Calculated properties

According to DFT-PBEsol, Sr₄Mg₂In₆Al₇Cd in No. 111 (dopants far apart) has a near-Fermi-level density of states (DOS, window half-width ≈ 0.4 eV) of 0.290 states/eV per atom. According to DFT-PBEsol, BaNiPtP3 in P21/c has a mean atomic volume of 20.9 Å³/atom. At the PBEsol+DMFT level, a neutral vacant Se site (Va_Se) (site 5 of 8) in WMo₂VSe₈ in No. 156 (periodic cell with 36 atoms) shows a largest local d moment surviving at long times in the paramagnet of 0.595 μ_B and a maximum equal-time d-shell moment of 1.877 μ_B. According to DFT-PBEsol, the (110) surface of YAuAgIn in F-43m (7.3 Å film) has a near-Fermi-level density of states (DOS, window half-width ≈ 0.2 eV) of 0.625 states/eV per atom. At the DFT (LDA) level, AuGaS2 in Cc (remark: doubtful: it includes the strain energy of another functional's geometry) shows a ΔH_f of -0.44 eV/atom. According to HISS, chromium sulfide chloride in No. 156 has a theoretical band gap of 3.10 eV. At the DFT-r2SCAN level, Co₂CuPtNi₃ in No. 2 shows a near-Fermi-level density of states (DOS, window half-width ≈ 0.4 eV) of 0.889 states/eV per atom, a spin polarization near the Fermi level of -67.95 %, a largest on-site spin moment of 2.062 μ_B and an enthalpy of mixing ΔH_mix from the C2/m end members Co₂Pt₂Ni₃ and Co₂Cu₂Ni₃ of -1.427 meV/atom. According to SevenNet-0 (machine-learned potential), a Mn atom occupying a Fe lattice site (Mn_Fe) in FeAl₃Si₂ in No. 60 (1-in-4 replacement) has a substitution energy of 0.38 eV. At the rSCAN level, Cs₂AgCoI₆ in No. 164 (remark: doubtful: it includes the strain energy of another functional's geometry) shows a ΔH_f of -0.94 eV/atom. According to HISS, TlInTiF₆(010) in No. 8 (slab thickness = 6.0 Å) has a theoretical band gap of 3.95 eV. According to r2SCAN+D3(BJ), the (0001) surface of hcp Ba in P63/mmc (3.6 Å film) (remark: doubtful) has a vacuum work function of 2.14 eV. Experiment gives Ba (Im-3m) a work function of 2.52 eV (approximate, photoelectric threshold). At the MS1 level, the (110) surface of MoGeO4 in I41md (6.8 Å film) shows a largest on-site spin moment of 0.000 μ_B. According to DFT-PBEsol, a neutral S self-interstitial (Sᵢ) in La₆NSe₃S₂ in No. 12 (36 atoms per supercell, pure elements as reference) has an energy of formation of -2.06 eV. At the DFT-PBEsol level, neutral antisite Sb on the Au sublattice (Sb_Au) in AuInSb in No. 216 (periodic cell with 48 atoms) shows a near-Fermi-level density of states (DOS, window half-width ≈ 0.4 eV) of 0.487 states/eV per atom. At the DFT-PBEsol level, a Sn atom occupying a P lattice site (Sn_P) (site 3 of 4) in In₂NP in No. 156 (25% Sn doping) (remark: doubtful) shows a net spin magnetic moment per cell of 0.160 μ_B and a largest on-site spin moment of 0.053 μ_B. At the MACE-MPA-0 (machine-learned potential) level, Ba₄AsSe₂ in No. 63 shows a Hill-averaged shear modulus G_H of 10.06 GPa, a VRH-averaged elastic modulus E of 27.34 GPa, a VRH Poisson's ratio of 0.359, a longitudinal wave velocity of the polycrystalline aggregate of 3.129 km s⁻¹, a shear sound speed (polycrystalline) of 1.467 km s⁻¹ and a Debye temperature from elastic constants of 144.1 K.